Task: estimate the r²SCAN result for MnCaSb3 (space group Pbcm).
Answer: DOS(E_F) 0.23 per eV per atom

Q: What does r2SCAN+rVV10 give for UBiSb (space group P4/nmm)?
A: The DOS(E_F) is 0.51 per eV per atom.

Task: estimate the r²SCAN result for Ga3CuY4 (space group P4/mmm).
Answer: DOS(E_F) 0.60 per eV per atom

Q: What does r²SCAN give for Sn5Ga2Ca5 (space group C2/m)?
A: The DOS(E_F) is 0.43 per eV per atom.

Task: estimate the r2SCAN+rVV10 result for Sr4NTe2 (space group I4/mmm).
Answer: DOS(E_F) 0.40 per eV per atom

Task: estimate the r2SCAN+rVV10 result for Ta4SnCo2Se12 (space group C2/m).
Answer: DOS(E_F) 0.096 per eV per atom

Q: What does r²SCAN give for ordered Hf0.5Ti0.5Mo2 (space group F-43m)?
A: The DOS(E_F) is 0.50 per eV per atom.

Q: What does r²SCAN give for Pt5Pd2La5 (space group C2/m)?
A: The DOS(E_F) is 0.57 per eV per atom.

Q: What does r²SCAN give for Sn4AgPd3Sr2 (space group P-4m2)?
A: The DOS(E_F) is 0.44 per eV per atom.

Task: estimate the r²SCAN result for Zn7Cu5Sc (space group Imm2).
Answer: DOS(E_F) 0.41 per eV per atom

Q: What does r²SCAN give for Y3MgCu2 (space group P4/mmm)?
A: The DOS(E_F) is 0.62 per eV per atom.

Task: estimate the r²SCAN result for Au2Ag5Cu (space group Pbam).
Answer: DOS(E_F) 0.27 per eV per atom